Calculated properties

Co5Al3Ga3 (Imm2) by DFT (LDA) (remark: doubtful: it includes the strain energy of another functional's geometry) → mixing energy relative to Co5Ga6 and Co5Al6 in the Immm structure -2.758 meV atom⁻¹